Simulation summary

Compound & Symmetry & System & Theory & Remark & Result \\
\hline
hexagonal Al5W & P6_322, no. 182 & tungsten monovacancy & PBEsol + dilute-defect thermodynamics & the same calculation in r2SCAN missed its lab check on diffusion in compounds & effective defect formation energy E_f,eff from the local Arrhenius slope of concentration at 300 °C, stoichiometric compound 2.10 eV; apparent defect formation energy at 300 °C, 0.2 at.% excess Al 0.87 eV; apparent defect formation energy at 300 °C, 0.2 at.% excess W 3.38 eV \\
reaction 2 Ni(CO)4(g) + 1/2 Si2H6(g) → Ni2Si(s) + 8 CO(g) + 3/2 H2(g) & - & - & optB88-vdW//rev-vdW-DF2 & this method missed its lab check, putting depositions too far uphill & ΔE_el for the reaction 3.86 eV; reaction free energy at 200 °C with each gas at 1 bar -0.96 eV; reaction free energy at 300 °C with each gas at 1 bar -1.88 eV; reaction free energy at 400 °C with each gas at 1 bar -2.78 eV \\
pristine Mo(110) & - & reaction Ru(EtCp)2 → Ru(EtCp)* + EtCp* (Ru(EtCp)2 = bis(ethylcyclopentadienyl)ruthenium) at a full inhibitor layer of butanethiol (bound by BuSH → C4H9S* + ½ H2; 5.9 per nm²), surface cell area 1.54 nm², p = 10 Pa & transition-state theory on optB88-vdW//r2SCAN+rVV10 & not checked against measurements; from a constrained structure, not a true saddle; the inhibitors move aside, over an unknown barrier; with estimated vibrations & lg(k/s⁻¹) for the reaction starting from the adsorbed state, 250 °C -68.0 \\
a Si dangling bond (backed by two Si and one O) near the interface of HfO2/SiO2 on Si(001) & - & 0.5 Å into the Si from interface 4, the lower (001) face of Si against SiO2, total charge 0, reaction: Si-H → bare Si + H on a nearby anion & r2SCAN + transition-state theory with a kT/h prefactor & one path at one site in one model; the same calculation in HSE06 missed its lab check & log10 k_f (k_f in s⁻¹, ZPE-corrected) at 125 °C -20.2; log10 k_f (k_f in s⁻¹, ZPE-corrected) at 400 °C -6.4 \\
amorphous InGaZnO4 of low density (5.24 g/cm³) & - & O atom (bonded to 1 In, 1 Ga and 1 Zn; 3.38 Å from the defect) at an O vacancy (charge 0; the missing O was bonded to 2 In and 2 Zn; nearest metals In at 1.5 Å, Zn at 2.3 Å, In at 2.3 Å, Zn at 3.3 Å and Ga at 3.4 Å) & r²SCAN & not checked against measurements; a learned potential made the glass; with the core hole its sign may differ & initial-state oxygen 1s core-electron binding energy minus its mean value in the film without defects 0.29 eV; initial-state oxygen 1s core-electron binding energy minus that of the same atom without the defect 0.20 eV \\
a free-standing (-101) film of 8 cation layers cut from monoclinic (P21/c) HfO2 & - & with 1 HCl taken up on each face per 35 Å² cell & r2SCAN+rVV10 & the same calculation in HSE06 missed its lab check; sensitive to the arrangement of H; the k-mesh can miss a band edge & bulk-referenced ionization potential (average of the two surfaces) 8.14 eV \\
dehydrated amorphous SiO2 with strained, exposed Si sites and 1.4 free OH/nm² & - & C atom (in C3H8N; bonded to 3 H and N; one of 2 alike) of reacted Hf(NEtMe)4 (split into C6H16HfN2 (on O and Si) and 2 × C3H8N (on Si)), surface coverage 0.69 nm⁻² & HSE06 ΔSCF on r2SCAN+rVV10 geometries & its lab check passed, but had no case like this; one small patch, and a learned potential made the glass; the surface is metastable, as it has a lower form; other products may be lower & C 1s XPS binding energy referred to the vacuum level of the surface before adsorption and calibrated to a single measured peak 290.93 eV \\
A-lanthanum oxide & - & titanium interstitial defect & r2SCAN with HSE06 band edges & a lower state may be missing & E_ZPL (hole capture, initial charge +2) 2.84 eV; relaxation energy for hole capture in charge state +2 1.38 eV; avg. phonon energy (h⁺ capture at q = +2) 42 meV; classical nonradiative hole-trapping barrier (defect charge +2 before capture) 0.38 eV; emission linewidth at room temperature for hole capture by the +2 charge state 0.69 eV \\
gaseous TaF2Cl3 & - & name: trichlorodifluorotantalum & ωB97M-V without VV10//ωB97X-D3(BJ) & - & total dipole moment 0.01 D \\
SiHF2 on Co/Si-terminated CoSi(100) & - & - & r2SCAN+rVV10//rev-vdW-DF2 & the same calculation in rev-vdW-DF2 missed its lab check; the slab's lower magnetic state isn't used & ΔE_form with HF, SiH4 and H2 gases as the energy reference -4.11 eV \\
aqueous wet-etch step in which HF breaks the Si-Cl bond of SiH(SiH3)2-Cl (a cluster model for silicon previously etched with a halogen) & - & 3 added explicit waters, c(etchant) = 1 mol/L, along the associative path & PBE0-D3(BJ)/SMD//B3LYP-D4 & this method missed its lab check & Gibbs free energy barrier at 25 °C (largest rise from the reactants or any preceding minimum) 37.0 kJ/mol; common logarithm of the transition-state theory (TST) rate per bond per second in 1 molar etchant at 25 °C 6.3 \\
polar orthorhombic (Pca21) HfO2 with Lu on 12.5% of the cation sites and compensating vacancies on 3.12% of the O sites & - & stress-free, one quasi-random Hf28Lu4O62 cell & HSE06 & not checked against measurements & bulk modulus (Voigt–Reuss–Hill average) 206 GPa; arithmetic mean of the Voigt and Reuss shear moduli 95 GPa \\
zinc-blende InP & F-43m & vacancy of In, charge 0, spin 1/2, about Cs symmetry, nucleus: P with 3 P at 2.25 Å, part of the defect, 5.2 Å from the atom with the most spin & DD-PBE0 on HSE06 geometries & a lower, rearranged state exists; the state is in doubt & atomic spin population (Voronoi partitioning) 0.001 electrons \\
amorphous In-Zn mixed oxide with a molar In-to-Zn ratio of 1:3 & - & O atom (neighbours Zn at 2.00 Å (which has 5 O), In at 2.03 Å (5 O), In at 2.05 Å (4 O); 2.31 Å from the defect) at an O vacancy (charge +2; the missing O was bonded to 2 In and 2 Zn; nearest metals In at 2.1 Å, Zn at 2.6 Å, Zn at 2.6 Å, In at 2.7 Å and Zn at 3.2 Å) & r2SCAN ΔSCF & not checked against measurements; a learned potential made the glass; includes a lasting rearrangement of the glass; without the cell's charged background, about 0.2 eV higher per unit of positive charge & core-electron binding energy shift ΔCEBE of O 1s from the O mean in the defect-free film 0.40 eV \\
otherwise H-saturated Si(110) & - & reaction SiHCl3(g) → SiCl3* + H* (dissociative adsorption) at two top atoms that surface each other across a trough (bare Si and bare Si), in-plane supercell area 1.25 nm² & RPBE//r2SCAN+rVV10 & not checked against measurements & adsorption energy before reaction (negative if bound) 0.28 eV; energy of reaction, from isolated reactants to product -1.52 eV \\
pristine Pt(111) & - & one impact of a neutral 14.3 eV Xe atom, polar angle of incidence 45°, impact parameters of 1.31 Å and 1.61 Å with respect to two first-layer Pt atoms, surface temperature 0 K & r2SCAN molecular dynamics & one trajectory, not a mean & kinetic energy of the remaining atoms at the end of the simulation (343 fs) 2.61 eV; increase in potential energy at the end of the 343 fs run 2.34 eV; dissipated energy E_diss from damping that mimics the surrounding solid (end of run, 343 fs) 1.49 eV \\
hydroxylated m-ZrO2(-111) with 4.5 bridging OH/nm² & - & reaction O-H* + Mo(MeCp)(CO)2(NO) → O-Mo(CO)2(NO)* + MeCpH (Mo(MeCp)(CO)2(NO) = dicarbonyl(methylcyclopentadienyl)(nitrosyl)molybdenum), surface cell area 1.33 nm², p = 10 Pa & transition-state theory on rev-vdW-DF2//r2SCAN+rVV10 & this method missed its lab check on sticking probabilities; with estimated vibrations & activation energy for reaction out of the adsorbed state from the Arrhenius equation at 250 °C 0.90 eV; lg(k/s⁻¹) for the reaction starting from the adsorbed state, 250 °C 4.4; log10 k_r (reverse reaction, k_r in s⁻¹) at 250 °C 11.3; log10 of the reactive uptake coefficient at 250 °C -7.7 \\
cubic Laves phase Au2Pb & - & r2SCAN-relaxed structure & HSE06 & - & mean Fermi velocity v_F 7.66 ×10⁵ m/s \\
the aqueous cleavage of the Si-Cl bond of Si(OSiH3)(OH)2-Cl (a cluster model of SiO2 with leftover Cl) by OH⁻ & - & 3 further explicit waters, etchant at 1 mol/L, direct path with no adduct & ωB97M-V/C-PCM//B3LYP-D4 & this method missed its lab check; the change with temperature is unreliable & common logarithm of the transition-state theory (TST) rate per bond per second in 1 molar etchant at 80 °C 6.1 \\
a-ZrO2/a-Al2O3 stack & - & O atom (bonded to 3 Al at 1.85 to 1.99 Å; 3.4 Å from the defect's centre; 1.6 Å into the amorphous Al2O3 from the interface) at interstitial H (charge +1; 2.2 Å into the amorphous Al2O3 from the interface) in a stack & PBEsol ΔSCF on HSE06 geometries & atoms' shifts narrowly missed their lab check; one small model of the interface; includes a wider rearrangement of the stack; includes this model's interface dipole & O 1s core-electron binding energy shift (ΔCEBE), zeroed at the interior average of the amorphous ZrO2 film without the defect 1.18 eV; initial-state component of the O 1s binding-energy shift, referenced to the average peak position inside the pristine a-ZrO2 0.50 eV; screening contribution to the O 1s binding-energy shift with respect to the average inside the a-ZrO2 without the defect 0.68 eV \\
gas-phase dissociative electron attachment e⁻ + VO(OiPr) → VO⁻ + OiPr & - & - & PBE0-D3(BJ)//ωB97X-D3(BJ) & not checked against measurements & 0 K thermochemical threshold energy 2.87 eV \\
gaseous SiH2(OEt)2 & - & name: diethoxysilane & B2GP-PLYP-D3(BJ)//ωB97X-D3(BJ) & not checked against measurements & vertical ionization energy 10.59 eV; adiabatic IP 9.76 eV \\
the reaction SiH2OCH(CH3)2* → CH3CH(CH3)O* + SiH2* on Si-terminated C54-TiSi2(111) & - & - & harmonic transition-state theory on r2SCAN+rVV10//rev-vdW-DF2 & the same calculation in rev-vdW-DF2 missed its lab check on barriers & log10 of the rate constant of the forward reaction in s⁻¹ at 200 °C 9.2; log10 of the rate constant of the forward reaction in s⁻¹ at 300 °C 9.9; log10 of the rate constant of the forward reaction in s⁻¹ at 400 °C 10.4; log10(k_rev/s⁻¹) at 300 °C, per site at unit coverages 10.3 \\
Ga solute at the Σ3 (111)[1-10] STGB in fcc Cu & - & Cu substitutional site, 2.1 Å off the boundary plane, 1 solute/0.66 nm² & r²SCAN & this method missed its lab check & ΔE_seg (bulk Cu substitutional reference, negative = exothermic segregation) 0.02 eV \\
gas-phase reaction NBr → N + Br & - & - & a collision-limit estimate on PBE0-D3(BJ) & not checked against measurements & log10 of the upper-bound first-order rate constant (s⁻¹) in the high-pressure limit at 200 °C -10.5; log10 of the upper-bound first-order rate constant (s⁻¹) in the high-pressure limit at 300 °C -6.1; log10 of the upper-bound first-order rate constant (s⁻¹) in the high-pressure limit at 400 °C -3.0 \\
GaN (gallium nitride) & - & copper-on-gallium substitution, q = -1, spin 1/2, defects at 1×10²⁶ m⁻³, phonon-electron scattering omitted, mean over crystal directions & r2SCAN + T-matrix and Boltzmann transport & this method missed its lab check on dopants that give free carriers; the defect's scattering is probably a little low; leaves out scattering by the defect's spin or reorientation & phononic thermal conductivity k_ph at 200 K 91.8 W/mK; phononic thermal conductivity k_ph at 400 K 62.7 W/mK; phononic thermal conductivity k_ph at 600 K 49.0 W/mK \\
appearance of H⁺ from gaseous HCOOH under electron impact (co-products: HOCO + 2 e⁻) & - & parent molecule: formic acid & r2SCAN-D4//ωB97X-D3(BJ) & - & 0 K thermochemical threshold energy 17.67 eV \\
electron-impact dissociative attachment of ICl3 gas forming ICl2 and Cl⁻ & - & - & r2SCAN-D4//ωB97X-D3(BJ) & not checked against measurements & 0 K thermochemical threshold energy -1.97 eV \\
amorphous Ga-Zn mixed oxide with a molar Ga-to-Zn ratio of 5:1 & - & Ga atom (bonded to 4 O; 3.27 Å from the defect) at an O vacancy (charge +2; the missing O was bonded to 2 Ga and 1 Zn; nearest metals Ga at 2.0 Å, Zn at 2.4 Å, Ga at 2.9 Å, Ga at 3.0 Å and Ga at 3.1 Å) & LAK on r2SCAN geometries & such values missed their lab check; a learned potential made the glass; includes a lasting rearrangement of the glass & C_Q(⁷¹Ga) 33.1 MHz \\
the gas-phase dissociation PCl2(OtBu)⁺ → PCl2 + OtBu⁺ (rearranged) & - & - & ωB97M-V//ωB97X-D3(BJ) & not checked against measurements & D(0 K) 0.70 eV \\
gas-phase dissociative electron attachment e⁻ + ZrCpF2 → ZrCpF⁻ + F & - & - & PBE0-D3(BJ)//ωB97X-D3(BJ) & not checked against measurements; a ground state's spin is unsure & 0 K thermochemical threshold energy 5.89 eV \\
bond-breaking step that turns adsorbed RhCl3 into adsorbed RhCl2 plus chlorine adatom on Al/Rh-terminated RhAl(110) & - & - & rev-vdW-DF2 & it probably has a faster way to split & d(Rh–Cl) at the transition state for the bond being cleaved 3.06 Å; ν‡ (magnitude of the imaginary frequency, fixed slab) 75 cm^-1; net Bader charge of the adsorbate at the transition state -1.90 e; ZPE difference between transition state and initial state -0.01 eV \\